Calculated properties

rutile VO2, substitutional Cl on the O site, 1-in-16 replacement / DFT (PBEsol) (remark: doubtful) / energy of substitution 2.51 eV
InGaAl4N6 (#8), substitutional C on the N site (site 1 of 6), 1-in-24 replacement / MACE-MPA-0 (machine-learned potential) / energy of substitution 3.44 eV
CoNi3O4 (#65), substitutional Ga on the Co site, 1-in-4 replacement / r2SCAN meta-GGA (remark: doubtful: it includes the strain energy of another functional's geometry) / energy of substitution -1.88 eV
ordered WSe0.5Te1.5 (#156), substitutional I on the Te site (site 2 of 3), 1-in-12 replacement / rev-vdW-DF2 / energy of substitution 0.98 eV
KNaSe (#216), substitutional P on the Se site, 1-in-8 replacement / revPBE+D3(BJ) (remark: doubtful: it includes the strain energy of another functional's geometry) / energy of substitution 3.42 eV
ordered Ge1.5Si1.5C (#156), substitutional Ga on the Si site (site 2 of 3), 1-in-12 replacement / DFT (PBE) (remark: doubtful: it includes the strain energy of another functional's geometry) / energy of substitution -1.08 eV
Ru2Cu3Al5 (#123), substitutional Zn on the Al site (next to 6 Al and 8 Ru), 1-in-20 replacement / PET-OMat-S (machine-learned potential) / energy of substitution 1.63 eV
w-BN, substitutional Ti on the B site, 1-in-24 replacement / DFT (PBE) / energy of substitution 5.49 eV
Sb3AsSe3 (R3m), Sn substituting for As, 1 in 4 / DFT (PBEsol) / energy of substitution -0.02 eV
TiO2 (P3121), F substituting for O, 1 in 18 / r2SCAN+D3(BJ)-ATM (remark: doubtful: it includes the strain energy of another functional's geometry) / energy of substitution 0.77 eV
rock salt TiN (#225), substitutional H on the N site, 1-in-16 replacement / r2SCAN meta-GGA / energy of substitution 2.78 eV
WMoS3Se (#156), substitutional Re on the Mo site, 1-in-4 replacement / PBE+D3(BJ) / energy of substitution 1.72 eV